Calculated properties

[PBE+D3(BJ)] MoCrSe6 [Pm] (remark: doubtful): density of states N(E) averaged over approximately EF ± 0.2 eV = 0.291 states/eV per atom
[DFT-PBE] MnP-type FeAs, -2.4% biaxial strain in the (010) plane (remark: doubtful): density of states N(E) averaged over approximately EF ± 0.2 eV = 0.487 states/eV per atom, strain energy = 13.88 meV/atom
[DFT (LDA)] Ti4CN3 [C2/m], +2% biaxial strain in the (010) plane: density of states N(E) averaged over approximately EF ± 0.2 eV = 0.392 states/eV per atom
[DFT-PBEsol] NdCd [Pm-3m], -1% biaxial strain in the (110) plane: density of states N(E) averaged over approximately EF ± 0.2 eV = 4.185 states/eV per atom, mean Fermi speed = 0.934 10⁵ m/s, spin polarisation near the Fermi level = 86.56 %, largest atomic spin magnetic moment = 3.248 Bohr magnetons, strain energy = 1.850 meV/atom, average in-plane stress (σxx + σyy)/2 (tensile > 0) = -0.976 GPa
[revTPSS] gray tin (Sn) (remark: doubtful): density of states N(E) averaged over approximately EF ± 0.2 eV = 0.076 states/eV per atom
[r²SCAN+SOC] ZrSnTe4, ultrathin sheet: density of states N(E) averaged over approximately EF ± 0.2 eV = 0.291 states/eV per atom, in-plane ⟨Y2D⟩ = 34.62 N/m
[DFT-PBE] TiPtPd2Si4 [Pm], +2.25% shear strain between [010] and [001]: density of states N(E) averaged over approximately EF ± 0.2 eV = 0.544 states/eV per atom, strain energy = 1.450 meV/atom, shear stress = 1.433 GPa
[r²SCAN+SOC] LaTiAl4 [P6/mmm], +4.5% uniaxial strain along [11-20]: density of states N(E) averaged over approximately EF ± 0.2 eV = 0.639 states/eV per atom, strain energy = 17.14 meV/atom, σ_uniaxial (tensile > 0) = 5.866 GPa
[DFT (LDA)] PtNi3Al4 [P4/mmm]: density of states N(E) averaged over approximately EF ± 0.2 eV = 0.403 states/eV per atom
[DFT (LDA)] TiMoN2 [P-3m1] (remark: doubtful): density of states N(E) averaged over approximately EF ± 0.2 eV = 0.263 states/eV per atom
[DFT-PBEsol] CrMoN2 [R-3m] (remark: not the ground state): density of states N(E) averaged over approximately EF ± 0.2 eV = 0.654 states/eV per atom, mean Fermi speed = 3.575 10⁵ m/s, spin polarisation near the Fermi level = 38.11 %, largest atomic spin magnetic moment = 2.517 Bohr magnetons
[WC] MnP-type PtGe [Pnma]: density of states N(E) averaged over approximately EF ± 0.2 eV = 0.245 states/eV per atom